First-principles data

According to r²SCAN, ordered Mg0.875Zn0.125 (P-6m2, No. 187) (remark: doubtful) has a density of electronic states g(E) within roughly 0.4 eV on either side of the Fermi level of 0.304 states/eV per atom. According to HSE, substitutional bismuth on the indium site (4-fold site) in In7Pt3 (Im-3m, No. 229) (1 of 28 replaced) has a density of electronic states g(E) within roughly 0.4 eV on either side of the Fermi level of 0.206 states/eV per atom. According to GGA-PBEsol, a neutral La vacancy in LaRuGe3 (I4mm) (25-atom cell) has a density of electronic states g(E) within roughly 0.4 eV on either side of the Fermi level of 0.486 states/eV per atom. According to GAM, Co6Fe2Sc3Zr5 (C2, No. 5) has a density of electronic states g(E) within roughly 0.4 eV on either side of the Fermi level of 0.848 states/eV per atom, a spin polarization near the Fermi level of -10.41 % and a max. atomic spin moment ms of 1.421 Bohr magnetons. At the GGA-PBEsol level, substitutional lead on the germanium site in FeYGe (I4/mmm, No. 139) (1 of 10 replaced) shows a density of electronic states g(E) within roughly 0.4 eV on either side of the Fermi level of 0.702 states/eV per atom, a spin polarization near the Fermi level of -16.60 %, a total magnetic moment per cell of 2.315 Bohr magnetons and a max. atomic spin moment ms of 0.389 Bohr magnetons. At the MS1 level, D019 Ir3W (P6_3/mmc, No. 194) shows a density of electronic states g(E) within roughly 0.4 eV on either side of the Fermi level of 0.537 states/eV per atom. At the GAM level, a neutral oxygen interstitial defect in Ga6Ni5 (C2/m, No. 12) (supercell size: 33 atoms) shows a density of electronic states g(E) within roughly 0.4 eV on either side of the Fermi level of 0.394 states/eV per atom. According to r²SCAN, Ti substituting for Nb (site 4 of 4) in TaNbN2 (P3m1) (25% Ti) has a density of electronic states g(E) within roughly 0.4 eV on either side of the Fermi level of 0.238 states/eV per atom. According to MVS, a neutral lanthanum interstitial in PtLa4 (I4/m, No. 87) (supercell size: 25 atoms) has a density of electronic states g(E) within roughly 0.4 eV on either side of the Fermi level of 1.138 states/eV per atom. According to HSE, a neutral gold-on-niobium antisite (site 2 of 3) in AuNb7 (P4/mmm, No. 123) (supercell size: 32 atoms) has a density of electronic states g(E) within roughly 0.4 eV on either side of the Fermi level of 0.750 states/eV per atom. At the r²SCAN level, Rh4Fe16MoCr3 (P-43m, No. 215) (remark: doubtful) shows a density of electronic states g(E) within roughly 0.4 eV on either side of the Fermi level of 0.815 states/eV per atom, a spin polarization near the Fermi level of 4.45 %, a max. atomic spin moment ms of 3.304 Bohr magnetons and an energy of mixing ΔE_mix (reference states: CrFe4Rh and MoFe4Rh, both in space group F-43m) of -2.676 meV per atom. According to GGA-PBEsol, GdV6Sn6 (P6/mmm) has a density of electronic states g(E) within roughly 0.4 eV on either side of the Fermi level of 0.658 states/eV per atom, a spin polarization near the Fermi level of -5.82 % and a max. atomic spin moment ms of 7.043 Bohr magnetons.